DFT results

Within GGA-PBEsol, Ba$_2$Mg$_4$SbAsBi$_2$ [Cm] is found to have a hole eff. mass (directional harmonic avg.) of 0.176 m_e, a maximum phonon frequency at Γ (simulation cell) of 262.8 1/cm and a ΔH$_{mix}$ relative to BaMg$_2$SbBi (P3m1) and BaMg$_2$AsBi (P3m1) of 3.077 meV/atom.

Within GGA-PBEsol, NaCu$_4$Se$_3$S [P3m1] (remark: doubtful: the cell and its end members may not have kept one structure) is found to have a ΔH$_{mix}$ relative to NaCu$_4$S$_4$ (P-3m1) and NaCu$_4$Se$_4$ (P-3m1) of 25.16 meV/atom.

CaIrGaAl [R3m] was studied in MACE-MPA-0 (machine-learned potential) (remark: without LO-TO splitting), where its top zone-centre optical mode equals 321 1/cm.

Within SCAN+rVV10, the (001) surface of TiGa [I41/amd] (9.6 Å film) is found to have a WF of 3.7 eV.

LiYPo2 [R-3m] was studied in r²SCAN+SOC, where its average electron effective mass equals 0.40 m_e.

L12 TaIr3 [Pm-3m] was studied in rev-vdW-DF2, where its density of states within about 0.4 eV of the Fermi energy equals 0.415 states/eV per atom.

The (010) surface of SrCF [C2/m] (8.1 Å film) was studied in LDA, where its calculated minimum direct band gap equals 3.094 eV.

The (010) surface plane of Pb$_3$Zn$_2$S$_5$ [C2/m] (slab thickness = 4.1 Å) was studied in HSEsol+SOC (remark: doubtful: it includes the strain energy of another functional's geometry), where its surface formation energy equals 0.2 J/m^2.

The (100) surface of Ta8W [I4/mmm] (9.8 Å film) was studied in HSE06 (remark: doubtful: it includes the strain energy of another functional's geometry), where its surface formation energy equals 2.6 J/m^2.

Within MEAM (force field), CrFe5Ni6 [C2/m] is found to have a bulk modulus B of 182 GPa.

Within HSE06+D3(BJ), I substituting for Se (next to 3 Zr) in ZrPtSe2Te2 [P3m1] (1 in 8) is found to have an energy of substitution of 0.5 eV.

The (100) surface of NiAgCu2 [I4/mmm] (3.7 Å film) was studied in r²SCAN (remark: doubtful), where its WF equals 4.5 eV.